DFT results

With HSE06, we obtain for Pb6ZnSe7 in I4/mmm an electron effective mass m* of 0.19 m_e.
With optB88-vdW, we obtain for CsBi2F7 in Cmmm (remark: doubtful) an electron effective mass m* of 0.63 m_e.
With optB88-vdW, we obtain for monoclinic SnGe3STe3 in Pm (remark: doubtful: the gap is so narrow that the bands may be inverted) an electron effective mass m* of 0.17 m_e.
With AM05, we obtain for CsPbSb in P63mc an electron effective mass m* of 0.32 m_e.